Calculated properties

MS0 run on MgSr2Zn in Fm-3m, on the lattice of MgLa2Zn finished: density of states N(E) averaged over approximately E_F ± 0.2 eV = 0.643 states/eV per atom, mean Fermi speed = 4.878 10⁵ m/s
HISS run on intermetallic ScSn in Cmcm finished: cell volume per atom = 23 Å³ per atom